{"formula": "La₄Co₂Sn₅", "sg": "C2/m, #12", "case": "gap: HSE06, wavelength: 365, period: 100, width: 30, height: 150", "xc": "Meep, on r²SCAN", "wire-grid PER at 365 nm [dB]": 28.8, "transmission of the wire grid at 365 nm [%]": 66}
{"formula": "Sc₃GaO₆", "sg": "Cmc2₁, #36", "xc": "DD-r²SCANH with spin-orbit coupling", "minimum direct energy gap less the fundamental gap with the dielectric-dependent hybrid DD-r²SCANH [eV]": 0.12}
{"formula": "HgZn₃Te₄", "sg": "Pmn2₁, #31", "xc": "r²SCAN+rVV10", "max. k_t² [%]": 0.0, "highest longitudinal piezoelectric charge constant [pC/N]": 1.09, "maximum longitudinal piezoelectric stress coefficient [C/m²]": 0.06, "max. clamped-film piezoelectric constant e31,f [C/m²]": 0.04, "piezoelectric voltage coefficient g33 along the direction of its maximum [mV m/N]": 10.2, "maximum energy harvesting figure of merit e31,f²/ε [GPa]": 0.0}
{"formula": "Th₂Hg", "sg": "I4/mcm, #140", "xc": "r²SCAN+rVV10", "theoretical band gap [eV]": 0.00}
{"formula": "Zr6Co16Zn7", "sg": "Fm-3m", "xc": "r²SCAN", "magnetic moment per atom [μB per atom]": 0.00}
{"formula": "MoCr2", "sg": "Fd-3m", "case": "(311) surface, no spin", "xc": "r²SCAN+rVV10", "surface energy γ [J m⁻²]": 3.58}
{"formula": "Sr₅W₃O₁₄", "sg": "Cc, #9", "xc": "HSE06", "E_f [eV/atom]": -2.67}
{"formula": "CaPb₃", "sg": "Pm3̄m, #221", "case": "(221) face", "xc": "r²SCAN", "work function φ [eV]": 3.52}